Calculated properties

According to r2SCAN meta-GGA, MAB phase Mn2AlB2 has a ratio of the second-largest to the largest principal plasma energy of 0.95, a solar-weighted absorptance of a planar surface of 48 %, a T_vis (daylight, 200 nm thick film) of 0.00 %, a localised surface plasmon Q factor (−ε1/ε2) for 555 nm light of 0.00, a spectral reflectance at 555 nm of 44 % and a difference in reflectivity between polarization directions at a wavelength of 555 nm of 9 points.

According to r2SCAN+rVV10, a (110)-oriented monoclinic N2S3O surface in Cc has an E_surf of 0.16 J/m².

At the r2SCAN meta-GGA level, monoclinic Ag3SnP7 in P21/m shows a ΔEf of -0.09 eV/atom.

According to r2SCAN meta-GGA, monoclinic La2ZnFeO6 in C2/m has a ΔEf of -2.68 eV/atom.

At the r2SCAN meta-GGA level, rhombohedral Sr2CuGa in R3m shows a ratio of the second-largest to the largest principal plasma energy of 1, a solar-weighted absorptance of a planar surface of 34 %, a T_vis (daylight, 10 nm thick film) of 50 %, a localised surface plasmon Q factor (−ε1/ε2) for 633 nm light of 0.77, a spectral reflectance at 633 nm of 62 % and a difference in reflectivity between polarization directions at a wavelength of 633 nm of 4 points.

At the r2SCAN meta-GGA level, inverse spinel Zn2SnO4 in Imma shows a crystallographic density Dx of 6.42 g cm⁻³, an energy relative to the most stable decomposition products of 19 meV/atom and an atomisation energy per atom of 4.23 eV/atom. As measured, Zn2SnO4 (spinel, Fd-3m) has a density of 6.393 g/cm³ (X-ray density).

At the PET-MAD, on structures that it relaxed and DFT didn't level, a (001)-oriented monoclinic Ca3RhC4 surface in C2/m (remark: on (001), O next to Ca, H to C) shows a dissociative adsorption energy of H2O with fragments on neighboring sites, relaxed and evaluated with a machine-learned potential of -1.98 eV.

At the r2SCAN+rVV10 level, monoclinic ordered Mg0.75Zn0.25O in Cm shows a static relative permittivity of 6.3.